Simulation summary

When InScZnO4 (R3m) (+1% uniaxial strain along [11-20]) is calculated with PBEsol, the harmonic average of the effective mass of holes over crystal directions is 1.845 m_e.

When ordered CdS₀.₆Se₀.₄ (R3m) (2 GPa) is calculated with vdW-DF2, the harmonic average of the effective mass of holes over crystal directions is 0.184 m_e.

When GaP (R-3m) (-1% isotropic strain within the (11-20) plane) is calculated with PBEsol, the harmonic average of the effective mass of holes over crystal directions is 0.223 m_e, the energy difference ΔE with respect to the unstrained lattice is 2.331 meV atom⁻¹ and the half-trace of the in-plane stress tensor (compression negative) is -1.868 GPa. In the lab, unstrained GaP (zincblende, F-43m) shows a hole mass of 0.5 m_e (300 K).

When HfGe2TiO8 (C2/m) (+1% biaxial strain in the (010) plane) is calculated with r²SCAN, the harmonic average of the effective mass of holes over crystal directions is 1.784 m_e, the energy difference ΔE with respect to the unstrained lattice is 2.397 meV atom⁻¹ and the half-trace of the in-plane stress tensor (compression negative) is 3.954 GPa.

When Pb2ZrTiO6 (Amm2) is calculated with PBE, the harmonic average of the effective mass of holes over crystal directions is 0.571 m_e.

When InScO₃ (Cm) is calculated with LDA, the harmonic average of the effective mass of holes over crystal directions is 3.037 m_e.

When MoSeTe (R3m) is calculated with r²SCAN, the harmonic average of the effective mass of holes over crystal directions is 0.985 m_e.

When In₂PO₅ (P-1) is calculated with PBE (remark: doubtful), the harmonic average of the effective mass of holes over crystal directions is 2.117 m_e.

When ordered W₀.₂₅Mo₀.₇₅S₂ (Imm2) is calculated with PBE+D3(BJ), the harmonic average of the effective mass of holes over crystal directions is 0.697 m_e.

We ran PBEsol+U on Zn7S5Se2 (I-4m2) and found that its harmonic average of the effective mass of holes over crystal directions is 0.425 m_e.

When ScB₂N₃ (Fmm2) (in the AlB₂N₃ lattice) is calculated with LAK (remark: doubtful), the harmonic average of the effective mass of holes over crystal directions is 1.707 m_e.

When CdSnO₂ (P4mm) (in the SnZnO₂ lattice) is calculated with PBE+D3(BJ), the harmonic average of the effective mass of holes over crystal directions is 0.757 m_e.

We ran AM05 on ordered CdSe₀.₂Te₀.₈ (R3m) and found that its harmonic average of the effective mass of holes over crystal directions is 0.139 m_e.

We ran PBE on ZnCd₂Se₃ (I-4m2) (+3% isotropic strain within the (001) plane) and found that its harmonic average of the effective mass of holes over crystal directions is 0.174 m_e, its energy difference ΔE with respect to the unstrained lattice is 6.856 meV atom⁻¹ and its half-trace of the in-plane stress tensor (compression negative) is 1.371 GPa.

We ran optB88-vdW on LiTaO3 (P4/mbm) and found that its harmonic average of the effective mass of holes over crystal directions is 1.818 m_e.

When SnNiO₃ (R3c) is calculated with r²SCAN (remark: doubtful), the harmonic average of the effective mass of holes over crystal directions is 7.272 m_e.

We ran PBE on Ga₂MgS₂Se₂ (C2) and found that its harmonic average of the effective mass of holes over crystal directions is 0.494 m_e.

We ran PBEsol on LaSi₂TaO₈ (I-4m2) (remark: doubtful) and found that its harmonic average of the effective mass of holes over crystal directions is 1.244 m_e.

We ran r²SCAN on AlGa₂In₃P₆ (Cm) (+1% strain applied along the [100] axis) and found that its harmonic average of the effective mass of holes over crystal directions is 0.235 m_e, its energy difference ΔE with respect to the unstrained lattice is 0.875 meV atom⁻¹ and its tension-positive uniaxial stress is 1.323 GPa.

We ran LDA on PbSi₅N₈ (Pm) (remark: doubtful) and found that its harmonic average of the effective mass of holes over crystal directions is 2.082 m_e.

When Cd3SSe2 (I-4m2) is calculated with PBEsol, the harmonic average of the effective mass of holes over crystal directions is 0.183 m_e.

When tetragonal SiS₂ is calculated with GLLB-SC (remark: doubtful), the harmonic average of the effective mass of holes over crystal directions is 1.174 m_e.

We ran WC on Ti₂ZnNiO₆ (R3) (-3% strain applied along the [1-100] axis) (remark: doubtful) and found that its harmonic average of the effective mass of holes over crystal directions is 4.707 m_e.

When double perovskite InAgCs₂Br₆ (Fm-3m) is calculated with r²SCAN (remark: doubtful), the harmonic average of the effective mass of holes over crystal directions is 0.525 m_e.